With r2SCAN+rVV10, we obtain for orthorhombic La3 N1 Se3 (Pnma) an avg. Bader vol. (La) of 21.8 Å3, an avg. Bader vol. (N) of 16.7 Å3 and an avg. Bader vol. (Se) of 34.0 Å3.
Calculations on orthorhombic Al1 Hf6 Zn5 (Immm) with DFT (r2SCAN) yield a L* of 80, an a* of 0.00, a CIELAB b* (+ yellow, − blue) of 1 and a CIELAB chroma of 1.
Calculations on tetragonal As1 La1 Pt1 (I41md) with DFT (r2SCAN) yield an absorption cross section per unit volume of a small sphere in water from 400 to 700 nm of 13 μm²/μm³ and an absorption cross section per unit volume of a small sphere in water from 700 to 1350 nm of 5.1 μm²/μm³.
With r2SCAN shifted to the HSE06 gap, we obtain for TbHoN2 (R-3m) (remark: 4f levels left out) a theoretical absorption onset energy minus bandgap of 0.42 eV, an absorption threshold for vertical transitions at α = 10 μm⁻¹ of 1.33 eV, a linear absorption coefficient (direct transitions, 589 nm) of 22 per μm and an ideal solar cell efficiency η (thickness L = 0.5 μm, direct absorption) of 18.7 %.
With DFT (r2SCAN), we obtain for Ni12RhGe3 (P4/mmm) an avg. Bader charge (Ni) of -0.02 e, an avg. Bader charge (Rh) of -0.29 e and an avg. Bader charge (Ge) of 0.19 e.
With r2SCAN+rVV10, we obtain for rhombohedral Sn1 Te1 Y2 (R-3m) a Fermi-level density of states of 0.16 per eV per atom.
Calculations on CsCl-type GdAl (Pm-3m) with DFT (r2SCAN) yield a Gd–Al nearest-neighbor distance of 3.15 Å.
Calculations on monoclinic As1 Au1 La4 Se2 (P2/m) with r2SCAN+rVV10 yield a La–As nearest-neighbor distance of 3.04 Å, a La–Se nearest-neighbor distance of 3.06 Å and a La–Au nearest-neighbor distance of 3.07 Å.
With DFT (r2SCAN), we obtain for CeAuAl (Pnma) a shear modulus of 30.6 GPa, a Young modulus of 81.0 GPa, a transverse contraction ratio of 0.32, a ρ of 8.98 g cm⁻³, a bulk modulus of elasticity of 76.0 GPa and a universal anisotropy index A^U of 0.62.
Calculations on Li3Cu2O4 (C2/m) with DFT (r2SCAN) yield an avg. Bader charge (Li) of 0.89 e, an avg. Bader charge (Cu) of 1.17 e and an avg. Bader charge (O) of -1.25 e.
Calculations on triclinic C26H16N4O4 (P-1) with r2SCAN+rVV10 yield an elastic modulus c11 of 21.3 GPa, an elastic modulus c12 of 13.4 GPa, an elastic modulus c13 of 15.1 GPa, an elastic modulus c22 of 20.4 GPa, an elastic modulus c23 of 10.3 GPa and an elastic modulus c33 of 34.5 GPa.
With DFT (r2SCAN), we obtain for the 99Ru Mössbauer resonance in monoclinic Bi1 La6 Ru3 (P21/m) an average isomer shift relative to Ru metal of 0.33 mm/s.
Calculations on monoclinic Ba1 Mg3 Pt2 (C2/m) with DFT (r2SCAN) yield an elastic modulus c46 of -1.1 GPa.
With DFT (r2SCAN), we obtain for orthorhombic Au1 Cu1 In2 S4 (Fmm2) an electron effective mass of 0.24 mₑ.
With r2SCAN+rVV10, we obtain for trigonal Ge1 Hg1 S1 (P3m1) a B_0 of 25 GPa.
Calculations on orthorhombic Sb1 Sn3 Te2 (Immm) with r2SCAN+rVV10 yield a principal EFG component V_zz at the Sb site of 7.80 ×10²¹ V/m², an asymmetry parameter of the electric field gradient at Sb of 0.09, a modulus of the antimony nuclear quadrupole coupling e²Qq/h of 102 MHz, a Sb NQR frequency ν_NQR (highest line) of 30.7 MHz, a principal EFG component V_zz at the Te site of 4.41 ×10²¹ V/m² and an asymmetry parameter of the electric field gradient at Te of 0.49.
With DFT (r2SCAN), we obtain for orthorhombic Co1 Ge4 La2 Ni1 (Amm2) (remark: metallic, and in good metals electrons carry most of the heat) a bulk-to-shear modulus ratio of 1.71, a longitudinal acoustic velocity of 4.84 km/s, a transverse elastic wave velocity v_t of 2.77 km/s, a mean sound speed of 3.08 km/s, a Debye temperature θ_D of 342 K and a κ_ph,min of 0.80 W m⁻¹ K⁻¹.
With DFT (r2SCAN), we obtain for Zr2Rh3Cd (P-3m1) an ε″ (interband, 0.5 eV) of 50, an ε″ (interband, 0.75 eV) of 25, an ε″ (interband, 1 eV) of 23, an ε″ (interband, 1.25 eV) of 19, an ε″ (interband, 1.5 eV) of 21 and an ε″ (interband, 2 eV) of 16.
With DFT (r2SCAN), we obtain for YPtAu2 (Cmcm) a volume per atom of 20.0 Å³ per atom.
With DFT (r2SCAN), we obtain for Hf2ZrIrCu2Al3 (Amm2) a heat of formation of -0.65 eV/atom.
Calculations on Ta3PdAg (I4mm) with DFT (r2SCAN) yield an unscreened intraband plasma energy of 4.25 eV, a lowest of the three principal unscreened plasma energies of 2.64 eV, a position of the lowest plasmon resonance of 12.83 eV, a percentage of solar radiation absorbed by an opaque slab of 42 %, a VLT (10 nm film) of 19 % and a spectral extent of optical hyperbolicity of 0.00 eV.
Calculations on tetragonal As3 In1 La2 Pd4 (P-4m2) with DFT (r2SCAN) yield a Re(ε) at 633 nm of 3.4 and an Im(ε) at 633 nm of 16.
Calculations on trigonal Cr1 K1 O6 Os1 (P312) with DFT (r2SCAN) yield a B_0 of 56 GPa.
Calculations on orthorhombic Ir2 Mg1 Rh1 (Imma) with DFT (r2SCAN) yield a 4d-projected local density of states at the Fermi level per eV per rhodium atom of 0.86 and a 5d-projected local density of states at the Fermi level per eV per iridium atom of 0.95.